{"compound": "hydroxylated α-quartz SiO2(0001) (9.7 geminal silanols/nm²)", "system": "etch step (*O)SiF3 + H(g) → *O• + SiHF3(g) (H• breaking the last Si-O back bond, from the Si side; once the site has reacted with 1 HF), simulation box with 1.44 nm² in-plane area", "method": "HSE06-D3(BJ)//r²SCAN+rVV10 with a ωB97M-V cluster correction", "remark": "r2SCAN+rVV10 missed its lab check on barriers; a lower path may exist; semilocal DFT tends to lower or remove radicals' barriers", "intrinsic activation barrier (referenced to the adsorbed reactants) [eV]": 1.88, "TS energy relative to isolated reactants [eV]": 1.89, "activation energy of the reverse reaction starting from the adsorbed products [eV]": 0.18, "maximum energy increase from any state to any later state along the reaction path, counting desorption [eV]": 2.12}
{"compound": "H-covered Si(111) with one adatom bound to each topmost Si", "system": "etch step (*Si)SiI3 + I2(g) → *SiI + SiI4(g) (I2 breaking the last Si-Si back bond; once the site has reacted with 2 HI), simulation box with 1.15 nm² in-plane area", "method": "RPBE//r²SCAN+rVV10", "remark": "r2SCAN+rVV10 missed its lab check on barriers; a higher saddle may lie on the way; a lower path may exist; other bonds change too; the etchant has already bound at the start; the saddle may be that of another motion", "energy barrier measured from an intermediate state [eV]": 1.63, "TS energy relative to isolated reactants [eV]": 1.09}
{"compound": "H-terminated Ge(100)-(2×1) (one H per dimer atom)", "system": "etch step (*Ge)2(*GeH)Ge• + SF4(g) → (*Ge)2(*GeH)GeF + SF3(g) (the dangling bond taking F from SF4), simulation box with 1.28 nm² in-plane area", "method": "r²SCAN+rVV10", "remark": "this method missed its lab check on barriers; semilocal DFT tends to lower or remove radicals' barriers", "intrinsic activation barrier (referenced to the adsorbed reactants) [eV]": 0.49, "TS energy relative to isolated reactants [eV]": -0.02, "activation energy of the reverse reaction starting from the adsorbed products [eV]": 1.19, "maximum energy increase from any state to any later state along the reaction path, counting desorption [eV]": 0.49}
{"compound": "β-Si3N4(0001) with 6.0 NH2 and 6.0 NH per nm²", "system": "etch step (*N)2(*NH)SiH + HF(g) → (*N)2(*NH)SiF + H2(g) (HF replacing H), 1.50 nm² cell", "method": "rev-vdW-DF2//r²SCAN+rVV10", "remark": "r2SCAN+rVV10 missed its lab check on barriers", "intrinsic activation barrier (referenced to the adsorbed reactants) [eV]": 1.74}